Computed values

crystal  space group  case  theory  remark  electron effective mass m* [m0]
Ga5AlN6  P31m  -  DFT-LDA  -  0.21
orthorhombic aluminum tantalate  No. 36  under biaxial strain of +0.75% in the (001) plane  DFT (PBEsol)  doubtful  2.16
tetragonal strontium lanthanum gallate  No. 107  under biaxial strain of +1.5% in the (110) plane  PBE+D3  -  0.72
zincblende beryllium sulfide  No. 216  -3% [001] uniaxial strain  DFT (PBE)  -  0.38
β-zirconium nitride iodide  -  under biaxial strain of -1.5% in the (0001) plane, other dimensions fixed  PBE+D3(BJ)  -  0.86
vacancy-ordered double perovskite cesium hexachloroplumbate(IV)  -  -  r2SCAN meta-GGA  -  0.54
orthorhombic cesium tetrabromozincate  No. 62  +1% [010] uniaxial strain  r2SCAN meta-GGA  -  0.38
tetragonal Ba₂PbHfO₆  No. 123  -  PBE+U  doubtful  0.23
H2HgGeO4  Pmc21  on the lattice of H2HgSiO4  DFT (PBEsol)  doubtful: a control may not isolate what it is meant to, or may not be quite as described  0.27
monoclinic Bi₂As₄SeTe₈  No. 8  at the lattice parameters of Bi₂Sb₄SeTe₈  PBE+D3(BJ)  doubtful: the gap is so narrow that the bands may be inverted  0.11
Mg2ZnO3  P-3m1  +2.4% biaxial strain in the (0001) plane  DFT-LDA  -  0.31
YScInN3  P3m1  -  DFT (PBE)  -  0.48